Relaxed structures from a DFT study of interstitial H at the Ga core of the Frank partial of vacancy type in GaAs (F-43m)

They can include metastable forms and reference structures, such as a clean host or a free molecule. Learned potentials proposed many of the starting structures, and made any amorphous part.

The defect in the dipole's cell (As308Ga308H, net moment 1 μB), relaxed in r2SCAN:
617
Lattice="21.3215 -21.2769 -1.8854 20.0624 21.2769 1.9412 0 0 16.0337" pbc="T T T"
As 23.975 -11.863 0.05
Ga 26.295 -11.025 0.028
As 26.306 -8.561 0.033
Ga 28.561 -7.595 0.008
As 33.08 -7.476 0.032
Ga 7.864 -6.638 0.043
As 28.53 -5.169 0.022
Ga 23.991 -4.536 0.041
As 7.913 -4.168 0.031
Ga 30.724 -4.132 0.035
As 35.298 -3.74 0.05
Ga 10.276 -3.615 -0.032
Ga 3.355 -2.953 0.03
H 30.539 -2.495 0.049
As 23.99 -2.105 0.039
Ga 29.268 -1.424 0.048
Ga 26.236 -1.242 0.018
As 3.497 -0.468 0.042
As 37.717 -0.351 0.049
As 19.107 -18.338 0.091
Ga 21.494 -17.573 0.093
As 21.585 -15.11 0.072
Ga 23.942 -14.329 0.06
Ga 16.947 -14.096 0.077
As 17 -11.632 0.07
Ga 19.346 -10.946 0.064
Ga 12.427 -10.401 0.077
As 19.375 -8.498 0.062
As 12.443 -7.947 0.089
Ga 21.695 -7.754 0.052
Ga 14.811 -7.389 0.059
Ga 35.281 -6.27 0.051
As 21.697 -5.312 0.053
As 14.842 -4.958 0.061
Ga 17.187 -4.327 0.066
Ga 37.653 -2.847 0.055
As 17.228 -1.909 0.089
Ga 19.538 -1.169 0.069
Ga 12.697 -0.593 0.094
Ga 14.953 2.115 0.216
As 12.598 1.738 0.871
Ga 9.473 7.565 1.785
As 7.358 6.186 1.938
As 14.095 7.649 1.923
As 9.535 10.023 1.875
As 16.309 11.024 1.949
Ga 11.693 11.315 1.912
Ga 27.458 -14.287 2.034
As 27.473 -11.784 2.04
Ga 29.688 -10.629 2.015
As 29.764 -8.166 2.036
Ga 25.153 -7.753 2.038
As 25.152 -5.299 2.037
Ga 27.416 -4.377 2.036
As 4.505 -3.832 2.032
Ga 6.893 -3.163 2.033
As 27.675 -1.944 2.013
As 7.171 -0.65 2.023
As 34.077 -0.304 2.043
Ga 4.812 0.321 2.021
As 22.981 1.188 2.046
Ga 25.297 1.95 2.032
As 4.967 2.823 2.01
As 32.163 3.496 2.03
Ga 7.374 3.609 2.017
Ga 34.547 4.041 2.025
As 25.298 4.358 2.024
As 18.535 4.525 2.044
Ga 27.641 4.931 2.024
Ga 20.823 5.306 2.026
As 34.653 6.526 2.013
As 27.722 7.364 2.005
As 20.844 7.745 1.993
Ga 30.101 7.867 2.007
Ga 23.159 8.482 1.996
Ga 16.338 8.582 1.962
As 30.122 10.324 1.998
As 23.187 10.925 1.982
Ga 25.526 11.607 1.988
Ga 18.614 11.867 1.964
As 25.562 14.055 1.977
As 18.64 14.323 1.955
Ga 20.979 15.106 1.966
As 21.047 17.566 1.958
As 22.68 -18.403 2.102
Ga 17.939 -17.487 2.095
As 25.118 -15.143 2.067
As 18.063 -15.008 2.081
Ga 20.424 -14.272 2.078
As 20.481 -11.809 2.067
As 13.545 -11.333 2.071
Ga 22.817 -11.038 2.056
Ga 15.897 -10.714 2.074
As 22.844 -8.58 2.052
As 15.919 -8.264 2.074
As 8.957 -7.564 2.054
Ga 18.266 -7.622 2.068
Ga 11.306 -6.962 2.064
Ga 31.922 -6.848 2.067
As 18.288 -5.186 2.072
As 11.321 -4.478 2.07
Ga 20.601 -4.454 2.061
As 31.963 -4.344 2.093
Ga 13.729 -4.113 2.067
Ga 34.091 -2.936 2.053
As 20.65 -2.017 2.069
As 13.697 -1.718 2.075
Ga 22.939 -1.235 2.063
Ga 16.073 -1.075 2.082
Ga 38.956 0.459 2.052
Ga 31.899 1.019 2.05
As 16.253 1.315 2.093
Ga 18.52 2.095 2.063
Ga 13.994 5.256 2.126
As 11.569 4.743 2.534
As 12.742 1.499 3.385
As 10.849 6.88 3.662
Ga 12.9 8.27 3.906
As 12.896 10.701 3.926
As 15.154 14.246 3.944
As 17.51 17.6 3.95
As 19.972 20.88 3.949
Ga 26.275 -11.033 4.045
As 26.282 -8.572 4.045
As 12.446 -7.935 4.045
Ga 28.515 -7.578 4.029
As 28.509 -5.179 4.039
Ga 24.008 -4.533 4.05
Ga 30.564 -3.867 4.037
Ga 3.355 -2.956 4.028
Ga 29.533 -1.692 3.977
As 3.502 -0.472 4
Ga 1.164 0.401 3.996
As 30.546 0.5 4.039
Ga 35.368 0.517 4.039
As 26.395 1.146 4.049
Ga 15.039 2.11 4.028
As 8.551 2.616 4.045
As 35.62 3.05 4.033
Ga 3.748 3.656 3.995
As 28.735 4.114 4.042
As 21.911 4.458 4.038
Ga 31.121 4.489 4.044
Ga 24.219 5.193 4.043
Ga 17.43 5.347 4.046
As 31.207 6.945 4.019
Ga 33.573 7.484 4.02
As 24.271 7.624 4.001
As 17.438 7.78 3.987
Ga 26.61 8.279 3.988
Ga 19.734 8.588 3.998
As 26.64 10.713 3.986
As 19.749 11.036 3.975
Ga 29.014 11.253 4
Ga 15.133 11.767 3.953
Ga 22.075 11.799 3.983
As 22.121 14.256 3.972
Ga 24.474 14.971 3.983
Ga 17.471 15.131 3.956
Ga 19.877 18.402 3.958
As 19.108 -18.34 4.102
Ga 21.494 -17.579 4.107
As 21.581 -15.115 4.085
Ga 23.936 -14.337 4.075
Ga 16.943 -14.103 4.082
As 23.962 -11.871 4.063
As 17.001 -11.638 4.075
Ga 19.346 -10.947 4.072
Ga 12.434 -10.389 4.06
As 19.379 -8.498 4.069
Ga 21.702 -7.752 4.059
As 33.1 -7.501 4.066
Ga 14.81 -7.368 4.085
Ga 7.857 -6.633 4.058
Ga 35.288 -6.269 4.061
As 21.71 -5.309 4.06
As 14.834 -4.932 4.094
Ga 17.184 -4.324 4.078
As 7.898 -4.161 4.062
As 35.298 -3.739 4.059
Ga 37.651 -2.847 4.067
As 24.057 -2.101 4.057
As 17.229 -1.905 4.07
Ga 19.538 -1.163 4.065
Ga 26.327 -1.238 4.068
Ga 12.7 -0.785 4.134
As 37.717 -0.351 4.055
Ga 8.243 0.114 4.147
As 19.557 1.267 4.094
Ga 21.856 2.024 4.053
As 15.169 4.502 4.087
Ga 10.266 -3.64 4.176
Ga 11.025 3.092 4.25
As 10.346 -1.221 4.815
Ga 28.615 1.82 4.797
Ga 9.559 7.324 5.787
As 9.599 9.872 5.834
As 7.346 6.15 5.901
As 13.996 7.519 5.94
Ga 11.697 11.285 5.936
Ga 27.492 -14.306 6.048
As 27.488 -11.798 6.036
Ga 29.717 -10.665 5.958
As 29.775 -8.186 6.005
Ga 31.895 -6.785 6.039
Ga 27.415 -4.368 6.046
As 31.897 -4.271 6.042
As 4.47 -3.847 6.041
As 27.758 -1.944 6.034
As 34.133 -0.335 6.05
Ga 4.664 0.342 6.03
Ga 31.94 0.876 6.041
Ga 25.223 1.915 6.04
As 4.95 2.825 5.999
As 32.154 3.416 6.032
Ga 7.373 3.602 6.017
Ga 34.526 4.025 6.035
As 25.34 4.344 6.03
Ga 27.67 5.061 6.022
Ga 20.805 5.297 6.043
As 34.649 6.513 6.026
As 27.709 7.459 6.011
As 20.856 7.738 5.998
Ga 30.103 7.89 6.017
Ga 16.25 8.514 5.981
Ga 23.168 8.483 6.003
As 30.13 10.342 6.008
As 23.188 10.925 5.989
As 16.285 10.978 5.962
Ga 25.532 11.588 5.996
Ga 18.593 11.845 5.975
As 25.561 14.041 5.99
As 18.63 14.308 5.964
Ga 20.971 15.098 5.972
As 21.046 17.561 5.963
As 22.692 -18.402 6.115
Ga 17.935 -17.486 6.102
As 25.136 -15.144 6.075
As 18.059 -15.006 6.09
Ga 20.419 -14.272 6.086
As 20.477 -11.809 6.077
As 13.536 -11.312 6.077
Ga 22.812 -11.037 6.067
Ga 15.896 -10.727 6.079
As 22.841 -8.578 6.064
As 15.923 -8.282 6.076
Ga 25.149 -7.751 6.051
As 8.97 -7.569 6.061
Ga 18.267 -7.625 6.075
Ga 11.355 -7.09 6.077
As 25.154 -5.3 6.052
As 18.289 -5.191 6.077
As 11.407 -4.662 6.083
Ga 20.602 -4.456 6.066
Ga 13.741 -4.009 6.101
Ga 6.835 -3.164 6.064
Ga 34.076 -2.949 6.056
As 20.643 -2.022 6.074
As 13.844 -1.565 6.143
Ga 22.95 -1.252 6.066
Ga 16.191 -1.032 6.089
As 6.921 -0.634 6.083
Ga 38.965 0.456 6.061
As 22.941 1.174 6.053
As 16.053 1.369 6.134
Ga 18.384 2.112 6.081
As 18.505 4.537 6.07
Ga 13.896 5.071 6.073
As 12.106 3.429 6.383
As 10.375 -1.185 7.341
Ga 28.619 1.828 7.272
As 10.705 6.858 7.844
Ga 12.834 8.188 7.94
As 12.884 10.647 7.944
Ga 26.287 -11.033 8.045
As 26.291 -8.574 8.05
Ga 28.539 -7.607 8.024
As 33.074 -7.459 8.048
As 28.52 -5.2 8.039
As 7.913 -4.168 8.048
Ga 10.276 -3.615 7.985
Ga 3.356 -2.953 8.047
Ga 26.374 -1.222 8.041
Ga 8.329 0.21 7.963
Ga 1.163 0.402 8.035
As 30.54 0.5 8.038
As 26.403 1.158 8.035
As 8.582 2.823 8.045
As 35.618 3.047 8.039
Ga 3.768 3.657 8.005
As 28.736 4.125 8.01
As 21.919 4.455 8.04
Ga 31.124 4.485 8.018
Ga 24.224 5.194 8.015
As 31.209 6.944 8.018
Ga 33.569 7.498 8.024
As 24.268 7.624 8.013
As 17.448 7.779 7.981
Ga 26.608 8.274 8.031
Ga 19.741 8.586 7.991
As 26.637 10.708 8.011
As 19.75 11.033 7.98
Ga 29.008 11.252 8.01
Ga 15.115 11.753 7.959
Ga 22.074 11.794 7.99
As 15.15 14.24 7.956
As 22.112 14.249 7.98
Ga 24.461 14.961 7.987
Ga 17.469 15.128 7.965
As 17.513 17.6 7.959
Ga 19.884 18.405 7.966
As 19.998 20.883 7.957
As 19.107 -18.339 8.107
Ga 21.493 -17.575 8.11
As 21.583 -15.112 8.089
Ga 23.939 -14.332 8.076
Ga 16.945 -14.097 8.094
As 23.969 -11.869 8.066
As 17.001 -11.632 8.087
Ga 19.346 -10.945 8.081
Ga 12.428 -10.4 8.094
As 19.379 -8.495 8.079
As 12.444 -7.946 8.106
Ga 21.701 -7.748 8.069
Ga 14.812 -7.388 8.076
Ga 7.864 -6.637 8.06
Ga 35.277 -6.263 8.068
As 21.71 -5.304 8.07
As 14.844 -4.957 8.077
Ga 24.011 -4.534 8.058
Ga 17.189 -4.327 8.083
Ga 30.567 -3.874 8.051
As 35.287 -3.735 8.067
Ga 37.644 -2.849 8.072
As 24.102 -2.1 8.056
As 17.23 -1.909 8.106
Ga 29.542 -1.697 8.058
Ga 19.539 -1.169 8.085
Ga 12.693 -0.592 8.111
As 3.498 -0.468 8.059
As 37.715 -0.352 8.066
Ga 35.364 0.515 8.062
As 19.563 1.262 8.053
Ga 21.86 2.022 8.056
As 15.11 4.517 8.116
Ga 17.385 5.35 8.079
Ga 14.953 2.115 8.233
Ga 10.728 4.351 8.159
As 12.597 1.739 8.887
Ga 9.473 7.569 9.802
As 14.099 7.642 9.94
As 9.534 10.027 9.892
Ga 11.688 11.329 9.929
Ga 29.687 -10.621 10.031
As 29.762 -8.158 10.047
Ga 27.416 -4.376 10.043
As 4.506 -3.832 10.049
As 7.171 -0.649 10.04
Ga 4.813 0.321 10.038
Ga 31.878 0.997 10.046
As 4.967 2.823 10.027
As 32.157 3.481 10.037
Ga 7.374 3.611 10.034
Ga 34.541 4.035 10.04
As 25.299 4.362 10.038
Ga 27.645 4.928 10.034
Ga 20.822 5.308 10.042
As 7.358 6.188 9.955
As 34.651 6.521 10.029
As 27.723 7.362 10.02
As 20.844 7.746 10.009
Ga 30.1 7.87 10.022
Ga 23.158 8.483 10.013
Ga 16.34 8.581 9.98
As 30.122 10.326 10.015
As 23.187 10.926 9.998
As 16.312 11.023 9.967
Ga 25.526 11.608 10.004
Ga 18.616 11.866 9.981
As 25.562 14.055 9.994
As 18.642 14.322 9.972
Ga 20.981 15.106 9.983
As 21.049 17.566 9.975
As 22.68 -18.403 10.119
Ga 17.938 -17.487 10.11
As 25.117 -15.143 10.083
As 18.063 -15.008 10.097
Ga 20.423 -14.273 10.094
Ga 27.458 -14.285 10.051
As 20.48 -11.809 10.085
As 27.473 -11.782 10.056
As 13.546 -11.332 10.087
Ga 22.815 -11.039 10.073
Ga 15.898 -10.713 10.09
As 22.842 -8.581 10.071
As 15.921 -8.263 10.091
Ga 25.151 -7.756 10.057
As 8.957 -7.564 10.071
Ga 18.269 -7.62 10.084
Ga 11.306 -6.962 10.08
Ga 31.897 -6.788 10.056
As 25.155 -5.304 10.061
As 18.293 -5.184 10.088
As 11.32 -4.479 10.086
Ga 20.607 -4.45 10.076
As 31.898 -4.277 10.059
Ga 13.729 -4.113 10.083
Ga 6.894 -3.163 10.051
Ga 34.061 -2.933 10.062
As 20.671 -2.014 10.072
As 27.74 -1.948 10.061
As 13.694 -1.718 10.09
Ga 22.973 -1.241 10.054
Ga 16.068 -1.075 10.095
As 34.071 -0.304 10.058
Ga 38.956 0.458 10.067
As 22.986 1.185 10.06
As 16.253 1.315 10.108
Ga 25.298 1.955 10.051
Ga 18.519 2.096 10.078
As 18.535 4.526 10.06
Ga 13.995 5.252 10.143
As 11.569 4.743 10.551
As 12.742 1.499 11.402
As 10.849 6.881 11.678
Ga 12.902 8.268 11.918
As 12.9 10.698 11.932
Ga 28.515 -7.578 12.042
As 33.099 -7.499 12.037
Ga 3.355 -2.956 12.045
Ga 26.329 -1.241 12.048
As 3.502 -0.472 12.017
Ga 1.165 0.401 12.012
Ga 15.039 2.109 12.045
As 35.619 3.05 12.048
Ga 3.748 3.656 12.012
Ga 31.122 4.489 12.049
As 31.208 6.946 12.032
Ga 33.573 7.485 12.036
As 24.27 7.625 12.017
As 17.44 7.779 12.004
Ga 26.609 8.281 12.001
Ga 19.735 8.588 12.015
As 26.64 10.714 12.002
As 19.75 11.036 11.992
Ga 29.014 11.253 12.016
Ga 15.135 11.768 11.968
Ga 22.076 11.799 12
As 15.156 14.247 11.956
As 22.121 14.255 11.99
Ga 24.474 14.971 12
Ga 17.472 15.13 11.972
As 17.511 17.6 11.962
Ga 19.877 18.402 11.973
As 19.973 20.88 11.965
As 19.108 -18.34 12.119
Ga 21.494 -17.579 12.123
As 21.581 -15.115 12.101
Ga 23.936 -14.336 12.091
Ga 16.946 -14.101 12.099
As 23.962 -11.871 12.08
As 17.002 -11.636 12.092
Ga 26.275 -11.033 12.062
Ga 19.347 -10.946 12.089
Ga 12.435 -10.389 12.076
As 26.282 -8.572 12.065
As 19.38 -8.497 12.087
As 12.446 -7.935 12.061
Ga 21.703 -7.752 12.077
Ga 14.81 -7.368 12.101
Ga 7.857 -6.634 12.076
Ga 35.287 -6.268 12.071
As 21.711 -5.308 12.079
As 28.51 -5.179 12.053
As 14.834 -4.932 12.11
Ga 24.008 -4.532 12.065
Ga 17.184 -4.324 12.091
As 7.898 -4.161 12.08
Ga 30.565 -3.867 12.06
As 35.298 -3.738 12.057
Ga 37.651 -2.847 12.076
As 24.056 -2.1 12.067
As 17.229 -1.905 12.078
Ga 29.535 -1.692 12.085
Ga 19.538 -1.162 12.063
As 37.717 -0.351 12.069
As 30.544 0.501 12.059
Ga 35.367 0.517 12.051
As 26.395 1.145 12.063
As 19.558 1.267 12.107
Ga 21.857 2.025 12.064
As 8.551 2.616 12.062
As 28.735 4.117 12.057
As 15.171 4.5 12.105
As 21.911 4.458 12.052
Ga 24.219 5.194 12.058
Ga 17.43 5.346 12.063
Ga 10.266 -3.64 12.192
Ga 12.7 -0.786 12.151
Ga 8.244 0.114 12.165
Ga 11.025 3.092 12.267
As 10.346 -1.221 12.832
Ga 28.613 1.824 12.813
Ga 9.559 7.324 13.802
As 9.599 9.873 13.847
As 7.346 6.15 13.917
Ga 11.696 11.286 13.933
Ga 29.718 -10.672 13.974
As 29.777 -8.193 14.017
Ga 31.919 -6.843 14.029
As 31.961 -4.335 14.01
Ga 4.664 0.342 14.047
Ga 31.958 0.898 14.038
As 4.95 2.825 14.016
As 32.16 3.431 14.039
Ga 7.373 3.602 14.034
Ga 34.532 4.031 14.05
As 25.339 4.344 14.043
Ga 27.666 5.07 14.033
As 34.651 6.518 14.042
As 13.996 7.519 13.954
As 27.708 7.466 14.025
As 20.857 7.737 14.015
Ga 30.104 7.888 14.031
Ga 16.25 8.514 13.997
Ga 23.169 8.482 14.02
As 30.13 10.34 14.024
As 23.188 10.924 14.006
As 16.285 10.977 13.978
Ga 25.532 11.587 14.013
Ga 18.593 11.844 13.992
As 25.561 14.041 14.007
As 18.63 14.307 13.98
Ga 20.971 15.098 13.989
As 21.046 17.561 13.979
As 22.691 -18.402 14.131
Ga 17.936 -17.486 14.119
As 25.136 -15.143 14.092
As 18.06 -15.005 14.107
Ga 20.42 -14.271 14.103
Ga 27.493 -14.308 14.065
As 20.479 -11.808 14.094
As 27.488 -11.8 14.053
As 13.535 -11.312 14.094
Ga 22.813 -11.035 14.084
Ga 15.896 -10.727 14.096
As 22.843 -8.577 14.082
As 15.921 -8.283 14.093
Ga 25.151 -7.748 14.07
As 8.971 -7.571 14.078
Ga 18.264 -7.626 14.091
Ga 11.355 -7.09 14.093
As 25.153 -5.295 14.076
As 18.284 -5.193 14.093
As 11.407 -4.662 14.1
Ga 20.596 -4.459 14.08
Ga 27.415 -4.369 14.052
Ga 13.742 -4.009 14.117
As 4.469 -3.847 14.058
Ga 6.835 -3.164 14.081
Ga 34.107 -2.951 14.066
As 20.62 -2.025 14.077
As 27.698 -1.941 14.08
Ga 22.915 -1.246 14.056
Ga 16.195 -1.033 14.102
As 6.921 -0.634 14.101
As 34.137 -0.334 14.064
Ga 38.964 0.456 14.076
As 22.939 1.178 14.067
Ga 25.225 1.914 14.057
Ga 18.385 2.11 14.096
As 18.507 4.536 14.087
Ga 13.897 5.071 14.089
Ga 20.807 5.295 14.059
As 13.847 -1.565 14.157
As 16.053 1.369 14.151
As 12.106 3.429 14.399
Ga 28.616 1.854 15.288
As 10.377 -1.185 15.359
As 10.705 6.858 15.859
As 12.88 10.652 15.949
Ga 8.331 0.21 15.98
Ga 3.768 3.657 16.022
As 28.727 4.144 16.026
Ga 31.122 4.482 16.035
Ga 24.225 5.192 16.033
As 31.209 6.942 16.034
Ga 33.569 7.499 16.04
As 24.268 7.622 16.03
As 17.447 7.779 15.998
Ga 12.833 8.192 15.952
Ga 26.608 8.275 16.049
Ga 19.741 8.585 16.009
As 26.637 10.708 16.029
As 19.749 11.032 15.997
Ga 29.009 11.25 16.027
Ga 15.113 11.752 15.973
Ga 22.074 11.794 16.007
As 15.148 14.24 15.968
As 22.112 14.249 15.997
Ga 24.46 14.96 16.004
Ga 17.467 15.129 15.98
As 17.511 17.601 15.971
Ga 19.883 18.405 15.981
As 19.997 20.883 15.973
Ga 1.162 0.402 16.052
Ga 35.367 0.517 16.079
As 30.585 0.589 16.054
As 26.397 1.144 16.052
As 19.562 1.261 16.07
Ga 21.858 2.022 16.073
As 8.583 2.823 16.062
As 35.617 3.049 16.056
As 15.111 4.518 16.133
As 21.92 4.455 16.057
Ga 17.386 5.349 16.096
Ga 10.729 4.351 16.175
